Simulation summary

Hf4RhIr2 (space group R-3m) by r2SCAN => bare intraband plasma frequency ħω_p 4.33 eV, minimum unscreened plasma energy over polarizations 4.26 eV, first (lowest) plasmon energy 13.17 eV, plasmonic figure of merit −ε′/ε″ at 633 nm 0.01, solar absorptance αs (opaque) 48 %, VLT (10 nm film) 32 %
MgPd2Ag6 (space group C2/m) by r2SCAN => bare intraband plasma frequency ħω_p 7.03 eV, minimum unscreened plasma energy over polarizations 6.79 eV, plasmonic figure of merit −ε′/ε″ at 633 nm 1.5, solar absorptance αs (opaque) 23 %, VLT (10 nm film) 46 %, width of the photon-energy range with hyperbolic dispersion 0.00 eV
Sc2Pt2InAl3 (space group Cm) by r2SCAN => bare intraband plasma frequency ħω_p 3.92 eV, minimum unscreened plasma energy over polarizations 2.92 eV, first (lowest) plasmon energy 15.20 eV, plasmonic figure of merit −ε′/ε″ at 633 nm 0.11, solar absorptance αs (opaque) 44 %, VLT (10 nm film) 26 %
Y4IrSn3 (space group Pmm2) by r2SCAN => bare intraband plasma frequency ħω_p 2.64 eV, minimum unscreened plasma energy over polarizations 1.58 eV, first (lowest) plasmon energy 13.45 eV, plasmonic figure of merit −ε′/ε″ at 633 nm 0.03, solar absorptance αs (opaque) 48 %, VLT (10 nm film) 34 %
HfAuZn2 (space group Cmcm) by r2SCAN => bare intraband plasma frequency ħω_p 4.83 eV, minimum unscreened plasma energy over polarizations 3.05 eV, first (lowest) plasmon energy 13.79 eV, plasmonic figure of merit −ε′/ε″ at 633 nm 0.11, solar absorptance αs (opaque) 40 %, VLT (10 nm film) 28 %
MgPt4 (space group Imma) by r2SCAN => bare intraband plasma frequency ħω_p 5.16 eV, minimum unscreened plasma energy over polarizations 3.95 eV, first (lowest) plasmon energy 22.92 eV, plasmonic figure of merit −ε′/ε″ at 633 nm 0.59, solar absorptance αs (opaque) 29 %, VLT (10 nm film) 18 %
Sc5SnS4 (space group I4/m) by r2SCAN => bare intraband plasma frequency ħω_p 4.21 eV, minimum unscreened plasma energy over polarizations 4.03 eV, first (lowest) plasmon energy 18.37 eV, solar absorptance αs (opaque) 51 %, VLT (10 nm film) 39 %, width of the photon-energy range with hyperbolic dispersion 0.00 eV
Ca2YCu2 (space group P4/mbm) by r2SCAN => bare intraband plasma frequency ħω_p 2.84 eV, minimum unscreened plasma energy over polarizations 2.41 eV, first (lowest) plasmon energy 10.66 eV, plasmonic figure of merit −ε′/ε″ at 633 nm 0.54, solar absorptance αs (opaque) 37 %, VLT (10 nm film) 36 %
Pt3Sn4 (space group R-3m) by r2SCAN => bare intraband plasma frequency ħω_p 6.09 eV, minimum unscreened plasma energy over polarizations 4.61 eV, first (lowest) plasmon energy 14.83 eV, plasmonic figure of merit −ε′/ε″ at 633 nm 0.18, solar absorptance αs (opaque) 37 %, VLT (10 nm film) 27 %
Sr (space group P63/mmc) by r2SCAN => bare intraband plasma frequency ħω_p 2.16 eV, minimum unscreened plasma energy over polarizations 1.99 eV, first (lowest) plasmon energy 4.51 eV, width of the transparency window above the plasmon 0.20 eV, plasmonic figure of merit −ε′/ε″ at 633 nm 1.0, solar absorptance αs (opaque) 37 %
YFe6Sn6 (space group P6/mmm) by r2SCAN => bare intraband plasma frequency ħω_p 2.31 eV, minimum unscreened plasma energy over polarizations 2.15 eV, first (lowest) plasmon energy 15.60 eV, solar absorptance αs (opaque) 46 %, VLT (10 nm film) 21 %, width of the photon-energy range with hyperbolic dispersion 0.00 eV
Ti8Si2C3N3 (space group P-3m1) by r2SCAN => bare intraband plasma frequency ħω_p 3.22 eV, minimum unscreened plasma energy over polarizations 1.90 eV, first (lowest) plasmon energy 13.72 eV, plasmonic figure of merit −ε′/ε″ at 633 nm 0.16, solar absorptance αs (opaque) 41 %, VLT (10 nm film) 23 %